First-principles data

1. LiC in F-43m: r²SCAN (remark: doubtful: it includes the strain energy of another functional's geometry) ΔE relative to Immm 2676 meV per atom